Computed values

rhombohedral Tm<sub>4</sub>N<sub>3</sub>S (space group No. 166), (01-18) facet | r²SCAN | surface energy σ: 1.1 J/m2
NaNi4As3 (space group P4/mmm) | r²SCAN | magnetic moment per atom: 0.0 Bohr magnetons per atom
Q-phase NaNbO<sub>3</sub>, (210) facet | r2SCAN+rVV10 | surface energy σ: 1.1 J/m2
CaZr(SO4)3 (space group R3c) | HSE | theoretical bandgap energy: 5.9 eV
monoclinic LiCu<sub>7</sub>Ga<sub>8</sub>O<sub>16</sub> (space group No. 12), (010) facet | r²SCAN | surface energy σ: 1.1 J/m2
Bi2TiO5 (space group Cmc21) | r2SCAN+D4 | ΔH<sub>f</sub>: -2.1 eV/atom
triclinic Pr<sub>12</sub>Si<sub>5</sub>Se<sub>28</sub> (space group No. 1) | the study of doping limits (r2SCAN+rVV10, against HSE06's band edges) | n-type doping limit below the CBM: 0.32 eV | p-type doping limit relative to the valence band maximum: 0.50 eV
trigonal YMgNi<sub>2</sub>Sn<sub>2</sub> (space group No. 164) | GGA-PBEsol | density ρ: 6.98 g/cm3 | N(E<sub>F</sub>): 0.60 per eV per atom
trigonal Zn<sub>4</sub>MnS<sub>5</sub> (space group No. 156) | r2SCAN+rVV10 | magnetic moment per atom: 0.0 Bohr magnetons per atom
tetragonal Fe<sub>2</sub>MnAl (space group No. 139) | r²SCAN | r.m.s. velocity on the Fermi surface: 1.91 10⁵ m/s | a-axis plasma frequency: 2.62 eV | b-axis plasma frequency: 2.62 eV | c-axis plasma frequency: 1.63 eV
monoclinic WO<sub>3</sub> (space group No. 14) | r²SCAN | bulk elastic modulus: 47 GPa
CuZn2AlSe4 (space group I-42m) | r²SCAN | lowest antisite pair formation energy: 0.28 eV
orthorhombic Y<sub>2</sub>NiIn<sub>2</sub>Sn<sub>4</sub> (space group No. 65), (151) facet, treated as non-magnetic | r²SCAN | surface energy σ: 0.9 J/m2
tetragonal YRu<sub>2</sub>Si<sub>2</sub> (space group No. 139) | r2SCAN, harmonic | softest optical mode frequency at the Γ point (r2SCAN, negative for an unstable mode): 140 cm-1 | largest vibrational wavenumber at the Brillouin-zone centre (r2SCAN, LO shift omitted): 400 cm-1 | min. cell-doubling phonon freq. (r2SCAN, imaginary as negative): 91 cm-1 | phonon ω<sub>min</sub> (r2SCAN, negative if imaginary, else 0): 0 cm-1 | phonon cutoff frequency from r2SCAN: 400 cm-1 | first moment of the normalized r2SCAN phonon density of states: 242 cm-1
triclinic ZrTi<sub>7</sub>Nb<sub>8</sub>Sb<sub>8</sub>O<sub>48</sub> (space group No. 1) | r2SCANh | magnetic moment per atom: 0.0 Bohr magnetons per atom
BaIr2O6 (space group P-31m), neutral O vacancy, O-rich | r²SCAN | ΔE<sub>f</sub>: 2.9 eV
Sn5Te6 (space group C2/m), (110) surface, slab: large | the study of adsorption in HSE06 (starting from r2SCAN's structures) | HSE06 adsorption energy of H: 0.33 eV
rhombohedral ZnIn<sub>2</sub>SnO<sub>6</sub> (space group No. 146), point defect V<sub>O</sub><sup>0</sup> | r²SCAN | net magnetic moment of the vacancy supercell relative to the pristine supercell: 0.00 Bohr magnetons
TaOsB (space group Pmma), (001) surface | r2SCAN+rVV10 | work function: 5.1 eV
orthorhombic Zr<sub>4</sub>N (space group No. 64) | GGA-PBEsol | volume: 19 Å³ per atom
tetragonal PdCrTiO<sub>6</sub> (space group No. 102), (110) facet | r2SCAN+U | adsorption energy for CO bound to a cationic metal or metalloid centre: -0.52 eV
monoclinic Bi<sub>3</sub>Ta<sub>12</sub>SbO<sub>36</sub> (space group No. 8) | r2SCANh | ΔH<sub>f</sub>: -2.8 eV/atom
NbSi (space group Pnma), (210) surface | RPBE | N adsorption energy (RPBE): -0.42 eV
CdSb2 (space group P-3m1) | r2SCAN+rVV10 | magnetic moment per atom: 0.0 Bohr magnetons per atom